Calculated properties

[transition-state theory on optB88-vdW//r²SCAN+rVV10] bare Ru(0001) slab, reaction HBpin → C6H12BO2* + H* (by C-H scission; HBpin = pinacolborane), 1.01 nm² supercell, gas pressure 10 Pa (remark: r2SCAN+rVV10 missed its lab check on sticking probabilities; other bonds change too; with estimated vibrations): log10 of the net rate per site in s⁻¹ at 150 °C, for this reaction in the absence of competing ones = 4.4, log10 of the net rate per site in s⁻¹ at 250 °C, for this reaction in the absence of competing ones = 4.3, log10 of the net rate per site in s⁻¹ at 350 °C, for this reaction in the absence of competing ones = 4.3, log10 of the net rate per site in s⁻¹ at 450 °C, for this reaction in the absence of competing ones = 4.2